First-principles data

orthorhombic NaAlTe2 (Ibam), (100) surface / r²SCAN+rVV10 / surface formation energy: 0.25 J m-2
hexagonal Y3InN2 (P6_3/mmc), (0001) surface / r2SCAN meta-GGA / surface formation energy: 1.48 J m-2
tetragonal mercury indium selenide (P-42m), (112) surface / r²SCAN+rVV10 (remark: perhaps lowered by a distortion) / surface formation energy: 0.52 J m-2
tetragonal SrBe11As2P6 (I-4m2), (001) surface / r²SCAN+rVV10 (remark: may be polar) / surface formation energy: 1.88 J m-2
tetragonal MnAl2CrN4 (I-4), (110) surface / r2SCAN meta-GGA / surface formation energy: 2.10 J m-2
rhombohedral Cu37In3Ga6Si6 (R3m), (10-11) surface / r2SCAN meta-GGA / surface formation energy: 1.30 J m-2
rhombohedral Pd4ZnAl3 (R3), (10-11) surface / r2SCAN meta-GGA / surface formation energy: 1.37 J m-2
Bi2GaAsTe6 (R3), (0001) surface / r²SCAN+rVV10 / surface formation energy: 0.15 J m-2
CoIr2S4 (Fd-3m), (100) surface / r²SCAN+rVV10 (remark: may be polar) / surface formation energy: 1.31 J m-2
Cs4Al3Ti4BO16 (I-42m), (102) surface / r2SCAN meta-GGA / surface formation energy: 1.40 J m-2
Hf2Mo3Si (P63/mmc), (11-22) surface / r2SCAN meta-GGA / surface formation energy: 2.48 J m-2
monoclinic PbS3 (P2_1/m), (001) surface / r²SCAN+rVV10 / surface formation energy: 0.18 J m-2
monoclinic K4MgS3 (C2/m), (001) surface / r2SCAN meta-GGA / surface formation energy: 0.25 J m-2
triclinic Sc4Ti3O12 (P-1), (10-4) surface / r2SCAN meta-GGA / surface formation energy: 0.90 J m-2
monoclinic Gd2Fe3Ni7 (C2/m), (001) surface / r2SCAN meta-GGA / surface formation energy: 1.93 J m-2
monoclinic Si5As2 (C2/m), (100) surface / r2SCAN meta-GGA / surface formation energy: 0.92 J m-2
trigonal La3Sc3Sb5Te (P3m1), (01-14) surface / r2SCAN meta-GGA / surface formation energy: 0.54 J m-2
NiCu2Al6 (I4/mmm), (101) surface, no spin / r2SCAN meta-GGA / surface formation energy: 1.57 J m-2
triclinic (ClF2)(PF6) (P-1), (011) surface / r²SCAN+rVV10 (remark: may be polar) / surface formation energy: 0.33 J m-2
double perovskite tricalcium tungstate, (011) surface / r²SCAN+U (remark: perhaps lowered by a distortion) / surface formation energy: 1.11 J m-2
cubic SnPo (Fm-3m), (311) surface / r²SCAN+rVV10 / surface formation energy: 0.41 J m-2
LiNb3O8 (P21/c), (101) surface / r2SCAN meta-GGA / surface formation energy: 0.87 J m-2
monoclinic K3AgAl4O8 (P2_1), (10-1) surface / r²SCAN+rVV10 (remark: may be polar) / surface formation energy: 1.39 J m-2
rhombohedral LiVCl6 (R-3), (11-23) surface / r²SCAN+rVV10 (remark: perhaps lowered by a distortion) / surface formation energy: 0.24 J m-2
cubic TiV2W (Fm-3m), (100) surface / r2SCAN meta-GGA / surface formation energy: 2.68 J m-2
trigonal Mg2InSbTe2 (P3m1), (01-13) surface / r²SCAN+rVV10 / surface formation energy: 0.55 J m-2
hexagonal KTaSe3 (P6_3/mmc), (21-30) surface / r²SCAN+rVV10 / surface formation energy: 0.24 J m-2
Ta3W4B2 (Cmmm), (101) surface / r2SCAN meta-GGA / surface formation energy: 3.39 J m-2
tetragonal SrCaHgSn (P4/nmm), (101) surface / r2SCAN meta-GGA / surface formation energy: 0.57 J m-2
orthorhombic Zn2BeTe3 (Imm2), (132) surface / r2SCAN meta-GGA / surface formation energy: 0.34 J m-2
W3Si2 (I4/mmm), (001) surface / r2SCAN meta-GGA / surface formation energy: 2.13 J m-2
rhombohedral ZnAlPSe (R3m), (11-20) surface / r2SCAN meta-GGA / surface formation energy: 0.72 J m-2